DFT results

| compound | symmetry | functional | result |
|---|---|---|---|
| Ag2ZnSiO4 | Pc | r2SCANh | low-frequency dielectric constant 9 |
| MgZnTe2 | Pmn21 | r2SCAN+rVV10, harmonic | lowest phonon frequency at cell-doubling wave vectors from r2SCAN (negative values denote imaginary modes) 24 cm^-1; highest zone-centre mode frequency from r²SCAN, neglecting LO–TO splitting 278 cm^-1; softest optical mode frequency at the Γ point (r2SCAN, negative for an unstable mode) 46 cm^-1; average phonon frequency (r2SCAN) 144 cm^-1; zero-point vibrational energy (ZPVE) from the r2SCAN meta-GGA 26.8 meV atom⁻¹; r2SCAN ratio of the top to the bottom of the first phonon gap (1 if gapless) 1.22 |
| PrZnSbO | P4/nmm | HSE | formation enthalpy -1.8 eV/atom |
| BiWAsO₆ | Amm2 | HSE | formation enthalpy -1.6 eV/atom |